DFT results

At the r²SCAN level, Cl substituting for C (Cl<sub>C</sub>) in 4H-SiC (4H polytype, charge state 0, point group Cs) shows an average Cl–Si bond length over 2 bonds to the defect Cl of 2.223 angstrom and a net integrated spin magnetization of 1 μB.